Calculated properties

Hg6S4SeTe (P3m1); GGA-PBEsol; computed band gap: 0.00 eV